{"formula": "CdRhO3", "sg": "R-3", "xc": "r²SCAN", "density [g/cm³]": 7.23, "energy above competing phases [meV/atom]": 73, "cohesive energy [eV/atom]": 4.01, "states at Fermi level [per eV per atom]": 0.38}
{"formula": "6H-strontium manganite", "xc": "r2SCAN+U", "density [g/cm³]": 5.56, "energy above competing phases [meV/atom]": 7}
{"formula": "Ta₂Zr₃Li₂C₄N₂", "sg": "P3̄m1, No. 164", "xc": "r²SCAN", "density [g/cm³]": 8.13, "energy above competing phases [meV/atom]": 146, "cohesive energy [eV/atom]": 6.77, "states at Fermi level [per eV per atom]": 0.19}
{"formula": "Sc2Sn3Bi", "sg": "I41/amd", "xc": "r²SCAN", "density [g/cm³]": 7.34, "energy above competing phases [meV/atom]": 79, "cohesive energy [eV/atom]": 3.79, "states at Fermi level [per eV per atom]": 0.40}
{"formula": "Mo₃Ni₂Cu₂O₁₂", "sg": "Pnma, No. 62", "xc": "r2SCAN+U", "density [g/cm³]": 5.11, "energy above competing phases [meV/atom]": 28}
{"formula": "PbCs", "sg": "I4₁/acd, No. 142", "xc": "r2SCAN+rVV10", "density [g/cm³]": 6.03, "energy above competing phases [meV/atom]": -136, "cohesive energy [eV/atom]": 2.34}
{"formula": "PrNiGa", "sg": "Pnma", "xc": "r²SCAN", "density [g/cm³]": 7.75, "energy above competing phases [meV/atom]": 15, "states at Fermi level [per eV per atom]": 0.64}
{"formula": "PdSb18Te9", "sg": "P2/m", "xc": "r2SCAN+rVV10", "density [g/cm³]": 6.54, "energy above competing phases [meV/atom]": 51, "cohesive energy [eV/atom]": 2.82, "states at Fermi level [per eV per atom]": 0.06}